First-principles data

We ran r2SCAN+rVV10 on a wurtzite-phase Al0.67Sc0.33N(0001) layer between two platinum (111) contacts held at the same potential (8 cation planes thick, ordered alloy with zigzag chains of the rarer cation, fcc Pt strained to fit the film, abrupt single-domain model, with Mg in place of all the outermost cations at its top interface, polarized toward the top interface, polarity named as it started, at the interface that the polarization points away from) (remark: not checked against measurements; the film didn't stay uniform, so its phase and any polarization are only the starting ones) and found that its number of contacts from film Al to electrode Pt, normalized by interface area is 21.7 per nm², its min. contact length (film Al to electrode Pt) is 3.00 Å and its average contact length d_avg from aluminum in the film to platinum in the electrode is 3.05 Å.